DFT results

[RPBE] LaCu₉Zn₂ [I4₁/amd], (210) facet: energy of hydrogen adsorption with the revised Perdew–Burke–Ernzerhof (RPBE) functional = -0.282 eV, RPBE-calculated adsorption energy E_ads for CO = -0.62 eV, RPBE adsorption energy of H relative to that of CO = 0.34 eV
[RPBE] alpha-ThSi2-type lanthanum digermanide, (001) facet, slab: large: energy of hydrogen adsorption with the revised Perdew–Burke–Ernzerhof (RPBE) functional = -0.126 eV
[RPBE] Pb₂GeTe₃ [P3m1], (112̄0) facet (remark: relaxed again to a volume 10% larger than its try's): energy of hydrogen adsorption with the revised Perdew–Burke–Ernzerhof (RPBE) functional = 0.82 eV
[RPBE] YGe₅ [Cmcm], (010) facet: energy of hydrogen adsorption with the revised Perdew–Burke–Ernzerhof (RPBE) functional = 0.55 eV
[RPBE] Ca₂Ir₂O₇ [Fd3̄m], (111) facet: energy of hydrogen adsorption with the revised Perdew–Burke–Ernzerhof (RPBE) functional = -2.64 eV
[RPBE] Ba₆Rh [Pnma], (010) facet: energy of hydrogen adsorption with the revised Perdew–Burke–Ernzerhof (RPBE) functional = -0.48 eV, RPBE-calculated adsorption energy E_ads for CH₃ = 0.51 eV, RPBE adsorption energy of H relative to that of CH₃ = -0.99 eV
[RPBE] PrMg2Cu9 [P63/mmc], (10-10) surface: energy of hydrogen adsorption with the revised Perdew–Burke–Ernzerhof (RPBE) functional = -0.399 eV
[RPBE] Hf₄BN₂ [Cmcm], (130) facet: energy of hydrogen adsorption with the revised Perdew–Burke–Ernzerhof (RPBE) functional = -1.25 eV, energy of chlorine adsorption with the revised Perdew–Burke–Ernzerhof (RPBE) functional = -2.57 eV, RPBE adsorption energy difference E_ads(H) − E_ads(Cl) = 1.32 eV
[RPBE] Fe2P-type Pt₂Ge, (112̄1) facet, slab: large: energy of hydrogen adsorption with the revised Perdew–Burke–Ernzerhof (RPBE) functional = -0.41 eV
[RPBE] Gd₂RuCd [P4/mmm], (001) facet: energy of hydrogen adsorption with the revised Perdew–Burke–Ernzerhof (RPBE) functional = -0.44 eV, RPBE-calculated adsorption energy E_ads for CO = -1.714 eV, RPBE adsorption energy of H relative to that of CO = 1.27 eV
[RPBE] Re₄As₅S₄ [F4̄3m], (100) facet: energy of hydrogen adsorption with the revised Perdew–Burke–Ernzerhof (RPBE) functional = -0.40 eV, RPBE-calculated adsorption energy E_ads for NH = 1.61 eV, RPBE adsorption energy of H relative to that of NH = -2.01 eV
[RPBE] Cu₂₁Ag₁₉ [P1], (001) facet: energy of hydrogen adsorption with the revised Perdew–Burke–Ernzerhof (RPBE) functional = 0.00 eV, RPBE-calculated adsorption energy E_ads for OH = 0.27 eV, RPBE adsorption energy of H relative to that of OH = -0.28 eV
[RPBE] MnIr₅ [C2/m], (001) facet, slab: large: energy of hydrogen adsorption with the revised Perdew–Burke–Ernzerhof (RPBE) functional = -0.52 eV, RPBE-calculated adsorption energy E_ads for CO = -1.99 eV, RPBE adsorption energy of H relative to that of CO = 1.46 eV
[RPBE] YAgS₂ [R3m], (112̄0) facet (remark: relaxed again to a volume 10% larger than its try's): energy of hydrogen adsorption with the revised Perdew–Burke–Ernzerhof (RPBE) functional = 1.26 eV
[RPBE] Pd₃Te₄ [C2/m], (100) facet: energy of hydrogen adsorption with the revised Perdew–Burke–Ernzerhof (RPBE) functional = 0.48 eV, RPBE-calculated adsorption energy E_ads for OOH = 4.222 eV, RPBE adsorption energy of H relative to that of OOH = -3.74 eV
[RPBE] Zr₄Zn₂O [Fd3̄m], (111) facet: energy of hydrogen adsorption with the revised Perdew–Burke–Ernzerhof (RPBE) functional = -1.08 eV
[RPBE] HfFe₆Ge₆ [P6/mmm], (0001) facet: energy of hydrogen adsorption with the revised Perdew–Burke–Ernzerhof (RPBE) functional = -0.37 eV, RPBE-calculated adsorption energy E_ads for CH₃ = 0.78 eV, RPBE adsorption energy of H relative to that of CH₃ = -1.14 eV
[RPBE] Pd₁₅AgSn₄ [P4/mmm], (115) facet: energy of hydrogen adsorption with the revised Perdew–Burke–Ernzerhof (RPBE) functional = -0.41 eV, RPBE-calculated adsorption energy E_ads for OH = 0.83 eV, RPBE adsorption energy of H relative to that of OH = -1.24 eV
[RPBE] CeIrGe [Pnma], (101) facet: energy of hydrogen adsorption with the revised Perdew–Burke–Ernzerhof (RPBE) functional = -0.44 eV, RPBE-calculated adsorption energy E_ads for OH = -1.05 eV, RPBE adsorption energy of H relative to that of OH = 0.60 eV
[RPBE] Pb₄Bi [R3̄m] (remark: +0.52 eV and +0.61 eV on other faces): energy of hydrogen adsorption with the revised Perdew–Burke–Ernzerhof (RPBE) functional = 0.72 eV
[RPBE] TiAl2Si [I-4m2], (112) surface, slab: large: energy of hydrogen adsorption with the revised Perdew–Burke–Ernzerhof (RPBE) functional = -0.34 eV, RPBE-calculated adsorption energy E_ads for CH₃ = 0.39 eV, RPBE adsorption energy of H relative to that of CH₃ = -0.73 eV
[RPBE] Zr₄N₃ [C2/m], (311̄) facet: energy of hydrogen adsorption with the revised Perdew–Burke–Ernzerhof (RPBE) functional = -0.547 eV
[RPBE] RuTaO₄ [Cmmm], (100) facet, slab: large: energy of hydrogen adsorption with the revised Perdew–Burke–Ernzerhof (RPBE) functional = -0.524 eV
[RPBE] Ag₂InGaTe₄ [I4̄], (110) facet (remark: relaxed again to a volume 13% larger than its try's): energy of hydrogen adsorption with the revised Perdew–Burke–Ernzerhof (RPBE) functional = 0.21 eV